## MgZnO2 [Pmc21, no. 26]
r2SCAN+rVV10 results
electron density-of-states effective mass: 0.30 m0
hole DOS mass: 5.89 m0
minimum energy separation to the next conduction band for states near the CBM: 4.00 eV
lightest principal electron mass: 0.30 m0
heaviest principal electron mass: 0.32 m0
energy of the lowest opposite-spin conduction state above the conduction band minimum: 0.00 eV

## Ge7Si3O20 [Cmmm, no. 65]
r²SCAN results
electron density-of-states effective mass: 0.33 m0
hole DOS mass: 1.38 m0
minimum energy separation to the next conduction band for states near the CBM: 1.17 eV
lightest principal electron mass: 0.30 m0
heaviest principal electron mass: 0.36 m0
energy of the lowest opposite-spin conduction state above the conduction band minimum: 0.00 eV

## Na2BeSiSe4 [I-4, no. 82]
r²SCAN results
electron density-of-states effective mass: 0.48 m0
hole DOS mass: 0.69 m0
minimum energy separation to the next conduction band for states near the CBM: 0.28 eV
lightest principal electron mass: 0.49 m0
heaviest principal electron mass: 0.57 m0
energy of the lowest opposite-spin conduction state above the conduction band minimum: 0.00 eV

## LiCuAl2S4 [Pc, no. 7]
r²SCAN results
electron density-of-states effective mass: 0.30 m0
hole DOS mass: 8.03 m0
minimum energy separation to the next conduction band for states near the CBM: 0.52 eV
lightest principal electron mass: 0.25 m0
heaviest principal electron mass: 0.35 m0
energy of the lowest opposite-spin conduction state above the conduction band minimum: 0.00 eV

## Dy2Hf2O7 pyrochlore
r2SCAN+rVV10 results
electron density-of-states effective mass: 0.63 m0
hole DOS mass: 3.92 m0
minimum energy separation to the next conduction band for states near the CBM: 1.86 eV
lightest principal electron mass: 0.65 m0
heaviest principal electron mass: 0.65 m0
energy of the lowest opposite-spin conduction state above the conduction band minimum: 0.00 eV

## LiGaSn2O6 [Pnn2, no. 34]
r2SCAN+rVV10 results
electron density-of-states effective mass: 0.30 m0
hole DOS mass: 4.03 m0
minimum energy separation to the next conduction band for states near the CBM: 2.50 eV
lightest principal electron mass: 0.28 m0
heaviest principal electron mass: 0.37 m0
energy of the lowest opposite-spin conduction state above the conduction band minimum: 0.00 eV

## InBrCl2 [C2/m, no. 12]
r2SCAN+rVV10 results
electron density-of-states effective mass: 0.47 m0
hole DOS mass: 3.23 m0
minimum energy separation to the next conduction band for states near the CBM: 0.56 eV
lightest principal electron mass: 0.39 m0
heaviest principal electron mass: 0.57 m0
energy of the lowest opposite-spin conduction state above the conduction band minimum: 0.00 eV

## Ge2SiO6 [Pnma, no. 62]
r2SCAN+rVV10 results
electron density-of-states effective mass: 0.38 m0
hole DOS mass: 5.76 m0
minimum energy separation to the next conduction band for states near the CBM: 1.49 eV
lightest principal electron mass: 0.31 m0
heaviest principal electron mass: 0.47 m0
energy of the lowest opposite-spin conduction state above the conduction band minimum: 0.00 eV

## MgBe3S4 [P3m1, no. 156]
a calculation of effective masses (r2SCAN on HSE06's structure, without spin-orbit coupling) results
electron density-of-states effective mass: 2.10 m0
hole DOS mass: 3.74 m0
mean hole effective mass m_h*: 1.63 m0
minimum energy separation to the next conduction band for states near the CBM: 0.42 eV
lightest principal electron mass: 0.40 m0
heaviest principal electron mass: 1.58 m0

## BeGaSiN3 [Pna21, no. 33]
a calculation of effective masses (r2SCAN on HSE06's structure, without spin-orbit coupling) results
electron density-of-states effective mass: 0.39 m0
hole DOS mass: 3.17 m0
mean hole effective mass m_h*: 2.14 m0
minimum energy separation to the next conduction band for states near the CBM: 0.72 eV
lightest principal electron mass: 0.38 m0
heaviest principal electron mass: 0.43 m0

## CsPrMgTe3 [Cmcm, no. 63]
r2SCAN+rVV10 results
electron density-of-states effective mass: 0.76 m0
hole DOS mass: 1.11 m0
minimum energy separation to the next conduction band for states near the CBM: 0.18 eV
lightest principal electron mass: 0.27 m0
heaviest principal electron mass: 1.44 m0
energy of the lowest opposite-spin conduction state above the conduction band minimum: 0.00 eV

## LiZnSnSbO6 [Pnn2, no. 34]
r2SCAN+rVV10 results
electron density-of-states effective mass: 0.32 m0
hole DOS mass: 14.74 m0
minimum energy separation to the next conduction band for states near the CBM: 2.30 eV
lightest principal electron mass: 0.29 m0
heaviest principal electron mass: 0.38 m0
energy of the lowest opposite-spin conduction state above the conduction band minimum: 0.00 eV

## Na2SrGeS4 [I-42m]
r²SCAN results
electron density-of-states effective mass: 0.54 m0
hole DOS mass: 1.50 m0
minimum energy separation to the next conduction band for states near the CBM: 1.69 eV
lightest principal electron mass: 0.46 m0
heaviest principal electron mass: 0.62 m0
energy of the lowest opposite-spin conduction state above the conduction band minimum: 0.00 eV

## ZnSnN2 (zinc tin nitride) [P3m1, no. 156]
a calculation of effective masses (r2SCAN on HSE06's structure, without spin-orbit coupling) results
electron density-of-states effective mass: 0.13 m0
hole DOS mass: 4.45 m0
mean hole effective mass m_h*: 0.72 m0
minimum energy separation to the next conduction band for states near the CBM: 3.44 eV
lightest principal electron mass: 0.12 m0
heaviest principal electron mass: 0.15 m0